First-principles data

[r²SCAN] monoclinic ZrO2 (P21/c), interstitial H next to interstitial O, charge -1, C1 symmetry, atom: the defect's H, with 1 O and 2 Zr as neighbours: H···O distance to the nearest acceptor that the O–H bond points toward = 1.95 Å, R(O···O) to the nearest acceptor faced by the O–H group = 2.88 Å, O–H···O bond angle for the closest acceptor that O–H points towards = 162 degrees
[r²SCAN] α-quartz SiO2 (P3221), vacancy of Si next to interstitial H, charge +1, C1 symmetry, atom: the defect's H, with 1 O as neighbours (remark: further local modes may be missing; may depend on the cell's size and k-points): H···O distance to the nearest acceptor that the O–H bond points toward = 2.12 Å, R(O···O) to the nearest acceptor faced by the O–H group = 2.78 Å, O–H···O bond angle for the closest acceptor that O–H points towards = 124 degrees